Within r²SCAN, Ti5Ge in Cmmm is found to have a density of states within about 0.2 eV of the Fermi energy of 0.937 states/eV per atom.
CdAlAsTe in R3m (at the lattice parameters of CdAlSbTe) was studied in SevenNet-l3i5 (machine-learned potential), where its bulk modulus B0 equals 23 GPa.
Within r²SCAN+D3(BJ), C12H10N2Te2 in P1 (at 1.5 GPa) (remark: without LO-TO splitting) is found to have a highest optical phonon frequency at Γ of 3140 1/cm.
Within OFR2, Ta6PdPt in Pm-3 is found to have a ΔHf of -0.29 eV per atom.
Within HSE, FeCo10Ni in Pmm2 (at p = 5 GPa) (remark: doubtful: the cell isn't fully relaxed) is found to have a magnetization M of 1.92 μB/atom.
NiRhPdGa in F-43m was studied in WC, where its magnetization M equals 0.19 μB/atom.
SrCuMnGe2 in C2 was studied in HSEsol (remark: not the ground state; doubtful: it includes the strain energy of another functional's geometry), where its configurational energy (I-4m2 ordering taken as zero) equals 71.59 meV atom⁻¹.
Within SevenNet-0 (machine-learned potential), TlLi2BiCl6 in R-3 is found to have a bulk modulus B0 of 16 GPa.
Within optB86b-vdW, Mo2IrCo2Pt3 in Pmm2 is found to have a magnetization M of 0.45 μB/atom.
Within MACE-MPA-0 (machine-learned potential), Li2ScRuO6 in Fm-3m is found to have a ΔHf of -1.77 eV per atom.
TaTiNb5Pd in Immm (uniaxial strain ∥ [100]: +1.2%) was studied in r²SCAN, where its a-axis length equals 6.556 Å, its lattice constant b equals 6.474 Å, its cell parameter along the c axis equals 6.548 Å, its crystal density equals 9.557 g/cm^3, its average nearest-neighbor distance equals 2.826 Å and its minimum distance from Pd to its nearest neighbors equals 2.826 Å.
Within PET-OMat-S (machine-learned potential), Ti4N5 in I4/m (applied [110]–[001] shear of +5.4%) is found to have an energy relative to the unstrained structure of 15.63 meV atom⁻¹ and a stress in shear of 8.669 GPa.
MgMnSi in P4/nmm (+2.4% [001] uniaxial strain, lateral dimensions fixed) was studied in rVV10, where its calculated energy gap equals 0.00 eV.
SnPtO4 in Cmmm ((100) plane strained biaxially by -0.75%) was studied in HSEsol, where its calculated energy gap equals 1.60 eV.
SrCaCd2O4 in I4/mmm was studied in GGA-PBEsol, where its density of states within about 0.2 eV of the Fermi energy equals 0.102 states/eV per atom.
Within PET-OMAD-S (machine-learned potential), Sn2TiO4 in P4_2/mbc (uniaxial strain ∥ [110]: -3%) is found to have a cell volume per atom of 14.8 Å^3/atom.